r2SCAN+rVV10//rev-vdW-DF2 predicts that SiH<sub>4</sub>* → SiH<sub>3</sub>* + H* on Mo(110) precovered with 7.1 F/nm² (1.12 nm² cell) (remark: the same calculation in rev-vdW-DF2 missed its lab check on clean surfaces' barriers; the layer rearranges into a higher form than its reference, and a lower one may exist; an adsorbed state may be short-lived; it may split as it lands) has a forward barrier E<sub>a</sub>,fwd, referenced to the adsorbed reactant of 0.02 eV.
r2SCAN+rVV10//rev-vdW-DF2 gives CN(ads) → C(ads) + N(ads) on Ru(10-11) (remark: the same calculation in rev-vdW-DF2 missed its lab check) a forward barrier E<sub>a</sub>,fwd, referenced to the adsorbed reactant of 1.21 eV.